Computed values

monoclinic K4HClBr2 (P2/m), substitutional selenium on the chlorine site (SeCl), 1 out of 4
functional: DFT (PBEsol)
remark: doubtful: differences from other cells or methods may come from unequal k-meshes, smearings or other settings
maximum local spin moment: 0.490 μ_B